DFT results

clean Cu(111) vs. β-Si3N4(0001) bearing 6.0 OH/nm² and 6.0 NH/nm², initial uptake of (cyclopentadienyl)trimethoxohafnium with no inhibitor, precursor pressure of 10 Pa / transition-state theory on rev-vdW-DF2//r2SCAN+rVV10 (no better than guessing on published processes) (remark: this method missed its lab check on sticking probabilities; first steps on ideal surfaces, not a film's selectivity; the limits are for a further step that takes 1 s or no time; the slab has a lower form; this approach missed its lab check on selectivity) / lower limit of log10 of the uptake rate on Cu(111) over that on hydroxylated Si3N4 (350 °C) -5.5